orthorhombic BaRu₃Sn₆ (Cmcm) was studied in r2SCAN meta-GGA, where its atomic volume equals 23.9 Å³ per atom. Within r²SCAN+rVV10, GeClF3 (Cmc21) is found to have a mass per unit volume of 2.99 g/cm³, a signed distance to the hull of all other phases (positive above) of 39 meV/atom and a cohesive energy Ec of 3.76 eV atom⁻¹. Within r2SCAN meta-GGA, the (001) surface of PbYO (P4/nmm) (remark: on the Y side of (001), nearest to Y) is found to have a r2SCAN activation energy for H₂ dissociation from the gas phase of 0.139 eV. Within HSE06 hybrid DFT, H3AsO3 (R3) is found to have a calculated band gap Eg of 6.36 eV. hexagonal Zr₄AlC₃ (P6₃/mmc) was studied in r2SCAN meta-GGA, where its atomic volume equals 15.3 Å³ per atom. Ruddlesden-Popper Sr3Fe2O6 (I4/mmm) was studied in r²SCAN+U, where its magnetic moment per atom equals 0.00 μB/atom. Within r2SCAN meta-GGA, orthorhombic BaCu₂Te₂ (Pnma) is found to have an atomic volume of 25.9 Å³ per atom. Within RPBE, the (0001) surface of Li6Al (R-3m) is found to have a DFT-RPBE adsorption energy E_ads of O of -2.13 eV, an E_ads of CO (RPBE) of -0.85 eV and a RPBE adsorption energy of O relative to that of CO of -1.28 eV.